DFT results

- MoSTe in R3m, #160, -3% (0001) biaxial strain: GW (G0W0 from PBE) calculated bandgap 0.79 eV